DFT results

## LaNpO4(OH)2 (P-1)
r²SCAN shifted to the HSE06 gap + SOC results
static refractive index n(0): 1.96
electronic contribution to the dielectric constant: 3.84
refractive index at 589 nm: 2.02
zero-frequency electronic birefringence Δn(0): 0.258
optical birefringence at 589 nm: 0.283
νd: 20

## Hf2TiZn3 (P4/mmm)
DFT-r2SCAN results
magnitude of CQ(Ti): 1.93 MHz
max. NQR freq. (Ti): 0.414 MHz

## RbMgBi (P4/nmm)
DFT-HSE06 results
calculated minimum vertical gap between the valence and conduction bands: 1.00 eV
calculated SOC-corrected band gap: 0.32 eV
calculated SOC-corrected minimum direct gap: 0.39 eV

## SrRh2Ga2 (P4/nmm)
DFT-r2SCAN results
worst-axis ρ0λ: 41.9 ×10⁻¹⁶ Ω m²

## AgScSbS4 (Imma)
DFT-r2SCAN results
average Bader volume of Ag: 22.3 Å^3
average Bader volume of Sc: 10.2 Å^3
average Bader volume of Sb: 17.7 Å^3
average Bader volume of S: 27.1 Å^3

## Sc2Se3 (scandium sesquiselenide) (P-3m1)
DFT-HSE06 results
calculated band gap: 1.95 eV
measured: Sc2Se3 (Fddd): band gap = 2.13 eV

## ScPd4Au (Cmmm)
DFT-r2SCAN results
Sc 3d orbital occupancy per atom: 1.7
normalized first moment of the occupied Sc 3d projected density of states about EF: -2.97 eV
Pd 4d orbital occupancy per atom: 9.4
normalized first moment of the occupied Pd 4d projected density of states about EF: -2.62 eV
Au 5d orbital occupancy per atom: 9.6
normalized first moment of the occupied Au 5d projected density of states about EF: -4.96 eV

## C13H11N3O2Os (P-1)
r²SCAN+rVV10 results
average Bader charge of Os: 1.34 e
average Bader charge of C: 0.34 e
average Bader charge of O: -1.22 e
average Bader charge of N: -1.31 e
average Bader charge of H: 0.05 e

## NiCu (R-3m)
DFT-r2SCAN results
unscreened Drude plasma energy: 5.42 eV
minimum principal-axis bare plasma energy ħω_p,min: 4.44 eV
lowest bulk plasmon energy: 10.91 eV
Q_LSP (−ε′/ε″) at 633 nm: 0.82
solar absorptance αs (opaque): 27 %
light transmittance τv of a 10 nm layer: 25 %

## AgCoF3 (P-1)
r²SCAN+U results
Vzz(Ag): -1.65 ×10²¹ V/m²
EFG asymmetry parameter η at the Ag site: 0.39
Vzz(Co): 9.00 ×10²¹ V/m²
EFG asymmetry parameter η at the Co site: 0.20
magnitude of CQ(Co): 91.4 MHz
max. NQR freq. (Co): 19.5 MHz

## SrZn3In (I4mm)
DFT-r2SCAN results
formation energy from the elements: -0.29 eV/atom

## BaRuVO6 (P312)
DFT-r2SCAN results
magnitude of CQ(Ru): 16.0 MHz
max. NQR freq. (Ru): 4.79 MHz
Vzz(V): 0.54 ×10²¹ V/m²
EFG asymmetry parameter η at the V site: 0.17
magnitude of CQ(V): 0.681 MHz
max. NQR freq. (V): 0.145 MHz